First-principles data

crystal; space group; functional; ε(0)
Ba2SiGeO6; P21; PBEsol; 14.0